DFT (r2SCAN) predicts that PdS2O7 [P21/c] has an energy above hull (E$_{hull}$) of 39 meV atom⁻¹, a cohesive energy (E$_{coh}$) of 4.05 eV/atom and a calculated density of 3.53 g/cc.
DFT (r2SCAN) gives InZnTi$_{2}$ [P4/mmm] an imaginary part of the interband dielectric function at 3 eV of 15 and an imaginary part of the interband dielectric function at 5 eV of 12.
r2SCAN+U predicts that Ba4CrNb3O12 [Im-3m] has a V/N of 13.5 A^3/atom.
DFT (r2SCAN) gives ordered W$_{0.1875}$Mo$_{0.8125}$ [Amm2] a ⟨q$_{Bader}$⟩(W) of -0.14 e and a ⟨q$_{Bader}$⟩(Mo) of 0.03 e.
DFT (r2SCAN) gives Pd$_{6}$Mg$_{5}$Ca [P2/m] a formation enthalpy of -0.68 eV/atom.
DFT (r2SCAN) gives AgLa$_{3}$N$_{3}$ [P4/mmm] an elastic tensor component C$_{11}$ of 191 GPa, an elastic tensor component C$_{12}$ of 82.1 GPa, an elastic tensor component C$_{13}$ of 66.6 GPa, an elastic tensor component C$_{33}$ of 239 GPa, an elastic tensor component C$_{44}$ of 53.0 GPa and an elastic tensor component C$_{66}$ of 69.4 GPa.
r2SCAN+rVV10 gives Sr$_{4}$GeTe$_{5}$ [I4] a Te 5p-band center vs. VBM (occupied states) of -1.39 eV.
DFT (r2SCAN) predicts that AgMg$_{4}$Y$_{3}$ [P4/mmm] has a N(E$_{F}$) of 0.70 per eV per atom.
DFT (r2SCAN) gives GaZn$_{2}$AgSe$_{4}$ [I-42m] an ab-plane hole mass of 0.83 m₀ and an effective mass of holes in the c direction of 0.78 m₀.
DFT (r2SCAN) gives Ga$_{2}$ZrGe [I4/mmm] a V/N of 17.3 A^3/atom.
r2SCAN+rVV10 shifted to the HSE06 gap gives NaLi2AcBi2 [P-3m1] a refractive index extrapolated to infinite wavelength of 3.46, a high-frequency dielectric constant of 12.0, a refractive index at 589 nm of 4.28, an optical birefringence (λ → ∞) of 0.001, a double refraction for 589 nm light of 0.665 and a photon energy at which the direct absorption coefficient reaches 1 μm⁻¹ of 1.39 eV.
DFT (r2SCAN) gives CoVNb [Imma] a magnetization M of 0.00 μB per atom.